Simulation summary

With PBEsol on HSE06 geometries, we obtain for the F_O-Ga_Mg complex in magnesia (charge +1, spin 1/2, about C4v symmetry, nucleus: Mg with 6 O at 2.07 to 2.11 Å, 4.24 Å from the atom with the most spin, mean of 4 alike) (remark: this charge is never the stable one) a ²⁵Mg quadrupolar coupling constant CQ of -0.44 MHz and a ∫(ρ↑ − ρ↓) dV over the atom's Voronoi cell of 0.009 electrons.